According to r2SCAN meta-GGA, monoclinic Ba-Ga-Sn compound Ba₂Ga₂Sn₃ (space group C2/m) has a reflectance (450 nm) of 54 %, a reflectance (550 nm) of 57 %, a reflectance (633 nm) of 53 % and a reflectance (650 nm) of 52 %.

According to r2SCAN meta-GGA, monoclinic MgNi₃As₂ (magnesium nickel arsenide) (space group C2/m) has a reflectance (450 nm) of 45 %, a reflectance (550 nm) of 50 %, a reflectance (633 nm) of 53 % and a reflectance (650 nm) of 53 %.

At the r2SCAN meta-GGA level, tetragonal La-Al-Sn compound LaAlSn (space group I4₁md) shows a reflectance (450 nm) of 46 %, a reflectance (550 nm) of 42 %, a reflectance (633 nm) of 44 % and a reflectance (650 nm) of 46 %.

At the r2SCAN meta-GGA level, cubic Nb-Mn-Rh compound NbMn₄Rh (space group F4̄3m) shows a reflectance (450 nm) of 56 %, a reflectance (550 nm) of 58 %, a reflectance (633 nm) of 61 % and a reflectance (650 nm) of 61 %.

According to r2SCAN meta-GGA, La2In2Ga (space group C2/m) has a reflectance (450 nm) of 49 %, a reflectance (550 nm) of 49 %, a reflectance (633 nm) of 49 % and a reflectance (650 nm) of 49 %.

At the r2SCAN meta-GGA level, monoclinic Sr-Pd-Bi compound Sr₂Pd₆Bi (space group C2/m) shows a reflectance (450 nm) of 47 %, a reflectance (550 nm) of 49 %, a reflectance (633 nm) of 56 % and a reflectance (650 nm) of 56 %.

According to r2SCAN meta-GGA, tetragonal Pt₅HgP (platinum mercury phosphide) (space group P4/mmm) has a reflectance (450 nm) of 57 %, a reflectance (550 nm) of 64 %, a reflectance (633 nm) of 62 % and a reflectance (650 nm) of 61 %.

According to r2SCAN meta-GGA, hexagonal Zr-Ti compound Zr₃Ti₄ (space group P6₃/m) has a reflectance (450 nm) of 60 %, a reflectance (550 nm) of 59 %, a reflectance (633 nm) of 61 % and a reflectance (650 nm) of 60 %.

At the r2SCAN meta-GGA level, tetragonal Mg-Ti-Pt compound Mg₄TiPt₅ (space group P4/mmm) shows a reflectance (450 nm) of 54 %, a reflectance (550 nm) of 61 %, a reflectance (633 nm) of 65 % and a reflectance (650 nm) of 66 %.

According to r2SCAN meta-GGA, tetragonal SrPdIn₂Ge (strontium palladium indium germanide) (space group I4mm) has a reflectance (450 nm) of 60 %, a reflectance (550 nm) of 63 %, a reflectance (633 nm) of 55 % and a reflectance (650 nm) of 54 %.

According to r2SCAN meta-GGA, tetragonal YBi₂Cu₂O₄Se₂ (space group I4/mmm) has a reflectance (450 nm) of 25 %, a reflectance (550 nm) of 24 %, a reflectance (633 nm) of 23 % and a reflectance (650 nm) of 23 %.

According to r2SCAN meta-GGA, Sr2Pd4GaSi3 (space group P-4m2) has a reflectance (450 nm) of 56 %, a reflectance (550 nm) of 71 %, a reflectance (633 nm) of 70 % and a reflectance (650 nm) of 69 %.